First-principles data

amorphous SiO2 with one OH group to six Si (modelled as Si36O75H6), reaction Si-O + CH3OH → Si-OCH3 + H-O of one molecule with one Si-O bond, at one 1.62 Å bond picked as typical, with the attacked Si bonded to 4 O, and the leaving O to 2 Si at an angle of 128° to the bond; PBE0-D3(BJ) on r2SCAN+rVV10 geometries (remark: not checked against measurements; the glass is a bond-switching model); insertion energy of the intact molecule from the gas phase to a site beside the bond in the empty glass: -0.06 eV
a-In-Zn-O (cation ratio In:Zn = 2:1), In atom (bonded to 5 O; to 6 O without the defect; 3.93 Å from the defect) at an O vacancy (charge +2; the missing O was bonded to 4 In and 1 Zn; nearest metals In at 2.3 Å, In at 2.3 Å, Zn at 2.4 Å, In at 2.4 Å and In at 2.5 Å); HSE06 on r2SCAN geometries (remark: such values missed their lab check, which had only other elements; a learned potential made the glass); indium-115 quadrupolar coupling C_Q: -158 MHz
gallium on the silicon site near the interface of Si3N4 on polar-face GaN, interface 1, GaN (0001) (Ga face)/amorphous Si3N4, d = 5.6 Å into the Si3N4, site bonded to 4 N atoms; TASK (remark: one site in one model; includes a wider rearrangement of the stack; involves a charge at which the stack's own anions bond to each other; its depth differs with its charge; the same calculation in HSE06 missed its lab check); U_eff = E(q+1) + E(q−1) − 2E(q) at q = 0: 0.16 eV
Al(CH3)3F(a) → Al(CH3)2F(a) + CH3(a) on the molybdenum (321) surface; harmonic transition-state theory on optB88-vdW//rev-vdW-DF2 (remark: the same calculation in rev-vdW-DF2 missed its lab check on barriers); log10 of the backward rate constant in site⁻¹ s⁻¹ at 300 °C and unit coverages: 2.1
an O vacancy near the interface of HfO2 on GaN(0001), 0.8 Å into the amorphous HfO2 from interface 1, the Ga face, (0001), of GaN against HfO2, total charge +2, reaction: H in the O vacancy + H on a nearby anion → the vacancy + H2; HISS + transition-state theory with a kT/h prefactor (remark: one path at one site in one model; may include a change elsewhere in the stack; not checked against measurements); base-10 logarithm of the reverse rate constant (s⁻¹) including zero-point energy at 125 °C: 7.8; base-10 logarithm of the reverse rate constant (s⁻¹) including zero-point energy at 400 °C: 10.1
clean Ge(001)-2x1, reaction H2O(g) → OH* + H* (dissociative adsorption; OH goes to the Sn atom and H to the Ge atom) at neighbouring atoms of two dimers in one row (bare Ge and bare Sn), slab model with a 2.56 nm² lateral cell; HSE06-D3(BJ)//r2SCAN+rVV10 (remark: r2SCAN+rVV10 missed its lab check on barriers); activation barrier from the adsorbed state: 1.06 eV; apparent barrier referenced to separated reactants: 0.47 eV; reverse activation energy: 1.02 eV
transition state for diffusion of B into the Si-terminated C49-TiSi2(021) surface, axes a < c < b, 1.2 B atoms/nm², between its most stable site up to 2.37 Å deep and that 2.37 to 4.73 Å deep; rev-vdW-DF2 (remark: the real surface would probably be partly covered by its own adatoms; the saddle leads to a state with a displaced host atom); height of B relative to the top atomic plane of the clean surface: -2.75 Å; shortest B–Si distance: 1.91 Å; shortest B–Ti distance: 2.30 Å; net Bader charge of B: -1.73 e
V_O near the HfSiO4/Si(001) interface, 2.7 Å into the amorphous HfSiO4 from interface 1, the upper (001) face of Si against HfSiO4, total charge 0, reaction: the O vacancy + H2 → 2 H on its cations; RPBE (remark: one path at one site in one model; not checked against measurements); energy barrier from the initial state to the transition state: 0.74 eV
amorphous InGaZnO4 (cooled at 270 K/ps), O atom (neighbours Ga at 1.86 Å (which has 4 O), Ga at 1.90 Å (4 O), Zn at 2.10 Å (4 O)), defect-free, quenched sample 8, 1 eV broadening, energy scale calibrated to ZnO's measured peak; r2SCAN with a full core hole (remark: not checked against measurements; a learned potential made the glass); O K-edge absorption cross section at the 1st of 2 peaks: 1.07 Mb; σ_abs at O K-edge peak 2 of 2: 1.14 Mb
Ca and Ti co-doped wurtzite GaN (8.33% and 8.33% of cation sites, respectively), (0001) film, equibiaxial strain -2%, one SQS realization (Ga40Ca4Ti4N48), lowest unconstrained path found for polarization switching in 48 f.u.; DFT-r2SCAN (remark: not checked against measurements); ferroelectric switching barrier: 97.0 meV per formula unit
hydroxylated wz-ZnO(0001) at a bridging-OH density of 5.6 nm⁻², reaction O-H* + BCl3 → O-BCl2* + HCl (first ligand exchange), simulation box cross-sectional area: 1.08 nm2; r2SCAN+rVV10 (remark: this method missed its lab check on barriers; a barrierless path may exist; a higher saddle may lie on the way; other bonds change too; the polar slab has an unscreened field; the saddle may be that of another motion); Ea from an intermediate: 1.66 eV; E(TS) − E(separated reactants): -1.99 eV; barrier for the reverse step from an intermediate: 1.35 eV; overall energy barrier including desorption (largest rise from any state to a subsequent one): 2.19 eV
Al2O3 on Al0.25Ga0.75N(0001), Al atom (bonded to 4 O at 1.77 to 1.88 Å; 2.0 Å from the defect's centre; 2.8 Å into the amorphous Al2O3 from the interface at the Ga face (0001) of Al0.25Ga0.75N) at an O vacancy (charge +1; spin moment 1 μB; 3.0 Å into the amorphous Al2O3 from the interface at the Ga face (0001) of Al0.25Ga0.75N) in a stack; HSE06 ΔSCF (remark: atoms' shifts narrowly missed their lab check; one small model of the interface; the glass has partly ordered; the mean of any spin-split line; the frozen core made Al's shifts 12% off in test molecules; includes this model's interface dipole); Al 2p core-level shift relative to the mean binding energy inside defect-free Al0.25Ga0.75N: 0.76 eV